compound  system  functional  remark  result
Si on Ga's site with added H near the interface of Al2O3 on Al0.25Ga0.75N(0001)  3.4 Å into the Al0.25Ga0.75N from interface 1, the Ga face, (0001), of Al0.25Ga0.75N against Al2O3  HSE06  one site in one model; a metastable level; the passivant doesn't stay bonded at the defect; this method missed its lab check  Et − Ev (+2/+1), Al0.25Ga0.75N 3.01 eV; Et − Ev (+1/0), Al0.25Ga0.75N 2.25 eV
•N≡Ga3 dangling bond with an added F, near the interface of Si3N4 on polar-face Al0.25Ga0.75N  1.0 Å into the Al0.25Ga0.75N from interface 2, the N face, (000-1), of Al0.25Ga0.75N against Si3N4  HSE06  one site in one model; a lower structure may be missing; the passivant doesn't stay bonded at the defect; the defect moves or rebonds away from this site; its depth differs with its charge; this method missed its lab check  Et − Ev (-1/-2), Al0.25Ga0.75N 2.05 eV